monoclinic NaBiCl₄ in P2₁/c, #14 by r2SCAN -> mean refractive index change per unit pressure 29.35 10⁻³ per GPa, largest stress-optical coefficient 55.74 per TPa, highest AO figure of merit for longitudinal acoustic waves 41.90 10⁻¹⁵ s³/kg, maximum Brillouin figure of merit n⁷p²/(ρv) 425.8 10⁻⁹ m² s/kg
monoclinic K₂PdV₂O₇ in C2/c, #15 by r²SCAN+rVV10 -> formation energy from the elements -2.2 eV atom⁻¹
tetragonal BaMn₂As₂ in I4/mmm, #139 by r2SCAN -> B0 50 GPa
monoclinic Cs₂Na₃InO₄ in P2₁/c, #14 by r2SCAN -> rigidity modulus 18 GPa, elastic modulus 48 GPa
monoclinic SbAs₃O₆ in P2₁, #4 by r2SCAN -> theoretical direct band gap 4.30 eV
Sc4Ga2O9 in Cmc21 by HSE06 -> theoretical band gap 5.4 eV
tetragonal AlTaSiO₆ in P4₂nm, #102 by HSE06 -> theoretical direct band gap 4.16 eV, crystal density 6.52 g/cm³, formation energy with respect to competing phases 125 meV/atom
monoclinic MgBe₂Se₃ in Cc, #9 by r²SCAN+rVV10 -> rigidity modulus 35 GPa, elastic modulus 91 GPa